1. hafnon (HfSiO4), ruthenium diffusing interstitially, path: the lowest for long-range travel along one line, charge +2: HSE06 hybrid DFT (remark: a change of spin could lower the barrier; the supercell may bias an open shell's anisotropy; not checked against measurements) minimum eigenvalue of ΔP_ij = P_ij(saddle) − ⟨P_ij(ground state)⟩, averaged over orientations, P being the elastic dipole tensor (positive for expansion) -2.3 eV, intermediate principal value of the saddle-point elastic dipole tensor relative to the orientation-averaged ground state (positive = expansive) 11.3 eV, largest eigenvalue of ΔP_ij = P_ij(saddle) − ⟨P_ij(ground state)⟩ averaged over orientations (positive for lattice expansion) 16.6 eV
2. zinc-blende AlAs (space group F-43m), Au migration by the interstitial mechanism, path: the lowest for long-range travel, charge +1: DFT (PBEsol) (remark: a rival form or path lies close; not checked against measurements) minimum eigenvalue of ΔP_ij = P_ij(saddle) − ⟨P_ij(ground state)⟩, averaged over orientations, P being the elastic dipole tensor (positive for expansion) -2.0 eV, intermediate principal value of the saddle-point elastic dipole tensor relative to the orientation-averaged ground state (positive = expansive) -1.1 eV, largest eigenvalue of ΔP_ij = P_ij(saddle) − ⟨P_ij(ground state)⟩ averaged over orientations (positive for lattice expansion) -1.1 eV
3. cubic Sc2O3, gallium diffusing interstitially, path: the lowest for long-range travel, charge +3: DFT (PBEsol) (remark: not checked against measurements) minimum eigenvalue of ΔP_ij = P_ij(saddle) − ⟨P_ij(ground state)⟩, averaged over orientations, P being the elastic dipole tensor (positive for expansion) -1.5 eV, intermediate principal value of the saddle-point elastic dipole tensor relative to the orientation-averaged ground state (positive = expansive) 9.1 eV, largest eigenvalue of ΔP_ij = P_ij(saddle) − ⟨P_ij(ground state)⟩ averaged over orientations (positive for lattice expansion) 12.7 eV
4. zincblende BN, aluminum diffusing interstitially, path: the lowest for long-range travel, charge +3: DFT (PBEsol) (remark: not checked against measurements) minimum eigenvalue of ΔP_ij = P_ij(saddle) − ⟨P_ij(ground state)⟩, averaged over orientations, P being the elastic dipole tensor (positive for expansion) -19.6 eV, intermediate principal value of the saddle-point elastic dipole tensor relative to the orientation-averaged ground state (positive = expansive) 14.9 eV, largest eigenvalue of ΔP_ij = P_ij(saddle) − ⟨P_ij(ground state)⟩ averaged over orientations (positive for lattice expansion) 14.9 eV
5. zincblende GaP, titanium diffusing interstitially, path: the lowest for long-range travel, charge +1: DFT (PBEsol) (remark: not checked against measurements) minimum eigenvalue of ΔP_ij = P_ij(saddle) − ⟨P_ij(ground state)⟩, averaged over orientations, P being the elastic dipole tensor (positive for expansion) 2.7 eV, intermediate principal value of the saddle-point elastic dipole tensor relative to the orientation-averaged ground state (positive = expansive) 6.7 eV, largest eigenvalue of ΔP_ij = P_ij(saddle) − ⟨P_ij(ground state)⟩ averaged over orientations (positive for lattice expansion) 8.6 eV
6. α-quartz GeO2, chlorine diffusing interstitially, path: the lowest for long-range travel along one line, charge +1: DFT (PBEsol) (remark: not checked against measurements) minimum eigenvalue of ΔP_ij = P_ij(saddle) − ⟨P_ij(ground state)⟩, averaged over orientations, P being the elastic dipole tensor (positive for expansion) -2.1 eV, intermediate principal value of the saddle-point elastic dipole tensor relative to the orientation-averaged ground state (positive = expansive) 3.2 eV, largest eigenvalue of ΔP_ij = P_ij(saddle) − ⟨P_ij(ground state)⟩ averaged over orientations (positive for lattice expansion) 4.9 eV
7. monoclinic ZrO2 (space group P21/c, monoclinic), palladium diffusing interstitially, path: the lowest for long-range travel within one plane, charge +2: HSE06 hybrid DFT (remark: not checked against measurements) minimum eigenvalue of ΔP_ij = P_ij(saddle) − ⟨P_ij(ground state)⟩, averaged over orientations, P being the elastic dipole tensor (positive for expansion) -7.4 eV, intermediate principal value of the saddle-point elastic dipole tensor relative to the orientation-averaged ground state (positive = expansive) 9.3 eV, largest eigenvalue of ΔP_ij = P_ij(saddle) − ⟨P_ij(ground state)⟩ averaged over orientations (positive for lattice expansion) 29.3 eV